With r2SCAN, we obtain for BaV3S6I2 (P321) (remark: the magnetic order is undecided) a total magnetic moment per atom of 0.25 Bohr magnetons per atom.